Calculated properties

We ran r2SCAN on the 90 O atoms in amorphous In-Ga-Zn oxide (In:Ga:Zn = 5:1:6) (defect-free, quenched sample 4) (remark: not checked against measurements; a learned potential made the glass) and found that its initial-state ⟨ΔE_B⟩ for O 1s (5 sites coordinated by 1 In, 1 Ga and 1 Zn, relative to ⟨E_B⟩ of all O sites) is -0.03 eV, its initial-state O 1s BE shift vs. the overall O mean, averaged over the 3 atoms with 1 In and 2 Zn nearest neighbors is -0.05 eV and its initial-state O 1s BE shift vs. the overall O mean, averaged over the 18 atoms with 1 In and 3 Zn nearest neighbors is -0.01 eV. When the 10 non-hydroxyl O atoms (those within 4 Å of the defect) at interstitial H (charge -1; as a hydroxyl; nearest metals Zn at 2.4 Å, In at 2.5 Å, In at 2.5 Å, In at 2.6 Å and Ga at 2.9 Å) in reduced-density amorphous InGaZnO₄ (ρ = 5.53 g cm⁻³) is calculated with r2SCAN (remark: not checked against measurements; a learned potential made the glass; it may ionize in a larger cell; metals trap two of the electrons, and in HSE06 such forms are almost never as stable as charge +1; without the cell's charged background, about 0.2 eV higher per unit of positive charge), the mean O 1s ΔBE (initial state, same atoms, defective minus defect-free) is -0.03 eV.